Simulation summary

compound; space group; system; method; remark; result
monoclinic HfTiGe2O8; P2; neutral Vac_Ge defect (site 2 of 2), 24-atom cell, from the pure elements; SCAN+rVV10; doubtful: it includes the strain energy of another functional's geometry; formation energy 10.95 eV
(110)-oriented cubic TiRuRhZn surface; F-43m; 6.4 Å film; DFT (r2SCAN); -; surface formation energy 2.18 J/m^2